| formula | space group | system | theory | remark | result |
|---|---|---|---|---|---|
| an N vacancy with added Cl near the interface of SiO2 on GaN(1-100) | - | 0.5 Å into the GaN from interface 1 | HSE06 | one site in one model; includes a wider rearrangement of the stack; its depth differs with its charge; this method missed its lab check | transition level above valence band of GaN (+2/0) 2.34 eV |
| reaction N2H4* → 2 NH2* on Rh(111) precovered with 1.9 (MeCp) per nm² | - | A = 1.57 nm² | RPBE//rev-vdW-DF2 | not checked against measurements | reaction energy (each species adsorbed separately) -1.31 eV |
| lone Bi adatom at a step of Au(100) whose edge runs along a close-packed row | - | - | RPBE | - | energy at the step's foot relative to the terrace 0.100 eV |
| otherwise H-covered Si(001)-2×1 | - | those unreacted Si-H bonds that were held in place (14 per cell) around the step GeH3* → GeH* + H2(g) (at the two atoms of one dimer (Ge-GeH3 and Ge-H)), 2.4 nm² cell | finite-field PBEsol | not checked against measurements; the product may have lower forms; each bond is taken as a local mode | summed infrared intensity of their stretches (after the step, field normal to the surface) 166 km/mol |
| SiC | P6₃mc | N interstitial at the C core of the vacancy-type Frank partial, 4H polytype, b = 1/4[0001], u = ⟨11-20⟩, stacking-fault plane (0001), lowest-energy core model found, linear defect density 1 per 12.3 Å | HSE06 on r²SCAN geometries | not checked against measurements | most stable charge state (at the core, Fermi level at mid-gap) 1 e; most stable charge state (in the bulk, Fermi level at mid-gap) 0.00 e; transition level above the bulk valence band (+2/+1, at the core) 0.85 eV; transition level above the bulk valence band (+1/0, at the core) 1.77 eV; transition level above the bulk valence band (0/-1, at the core) 2.11 eV; transition level above the bulk valence band (+3/+1, in the bulk) 0.67 eV |
| a-GaZnO (Ga:Zn = 1:5) | - | Zn atom (bonded to 4 O; 2.31 Å from the defect) at interstitial H (charge -1; as a hydroxyl; nearest metals Zn at 2.2 Å, Zn at 2.3 Å, Zn at 2.3 Å, Zn at 2.4 Å and Zn at 2.5 Å) | HSE06 on r²SCAN geometries | such values missed their lab check; a learned potential made the glass; it may ionize in a larger cell; metals trap two of the electrons, and in HSE06 such forms are almost never as stable as charge +1 | quadrupole coupling C_Q of ⁶⁷Zn -21.3 MHz |
| Al(N(CH₃)₂)(Me-amd)_ad → Al(Me-amd)_ad + N(CH₃)₂_ad on a RuAl(110) slab with a mixed Al/Ru top layer | - | Me-amd: N,N'-dimethylacetamidinate | r²SCAN+rVV10//rev-vdW-DF2 | the same calculation in rev-vdW-DF2 missed its lab check; the slab's lower magnetic state isn't used | activation barrier from the adsorbed reactant 0.76 eV |
| TiN(111) slab capped by a complete layer of NH in place of the next N plane | - | C atom (in C9H21O3Ti; bonded to H, O and 2 C; one of 3 alike) of the adsorbed product of the step N-H* + Ti(OiPr)4 → N-Ti(OiPr)3* + iPrOH, coverage 1.08 × 10¹⁴ cm⁻² | r²SCAN ΔSCF on r²SCAN+rVV10 geometries | not checked against measurements; an idealized termination; the product may have lower forms | initial-state part of the C 1s shift (relative to C bonded to H, O and 2 C in gaseous Ti(OiPr)4, after adding the adsorbate-free surface's work function) -0.14 eV |
| amorphous In-Ga-Zn oxide (In:Ga:Zn = 4:1:1) | - | In atom (bonded to 5 O at 2.05 to 2.19 Å) (the lower in coupling of 2 such), defect-free, quenched sample 5 | r²SCAN with semicore states | such values missed their lab check, which had only other elements; a learned potential made the glass; the sign means little, as η is near 1 | quadrupole coupling C_Q of ¹¹⁵In 191 MHz |
| rock-salt ZnO with 4 Be for Zn in 16 formula units | - | one quasi-random cell, stress-free, space group P1 | PBEsol | not checked against measurements; the rock-salt cell is probably only metastable; the rock-salt cell is far from its ideal form; functionals give different forms of the rock-salt cell | lowest zone-center optical phonon (32-atom cell, no LO-TO splitting) 54 cm-1; highest zone-center optical phonon (32-atom cell, no LO-TO splitting) 962 cm-1 |
| fluorinated anatase TiO2(101), with 5.2 terminal F and 5.2 bridging F per nm², after replacing 3.4 O per nm² by 2 F each | - | 1.16 nm² cell | r²SCAN+rVV10 | a rebuilt layer, which a real surface needn't reach; from a provisional projection | mean ICOHP of the intact back bonds to F before the modification (lifted surface Ti bonded to 2 F of the added atoms) -3.18 eV; mean ICOHP of the intact back bonds to F after the modification (lifted surface Ti bonded to 2 F of the added atoms) -2.50 eV |
| a-InZnO (In:Zn = 1:5) | - | In atom (bonded to 6 O; to 5 O without the defect; 3.19 Å from the defect) at interstitial H (charge -1; as a hydroxyl; nearest metals Zn at 2.4 Å, Zn at 2.4 Å, Zn at 2.6 Å, Zn at 2.8 Å and In at 2.9 Å) | HSE06 on r²SCAN geometries | such values missed their lab check, which had only other elements; a learned potential made the glass; it may ionize in a larger cell; metals trap two of the electrons, and in HSE06 such forms are almost never as stable as charge +1; the sign means little, as η is near 1 | quadrupole coupling C_Q of ¹¹⁵In -311 MHz |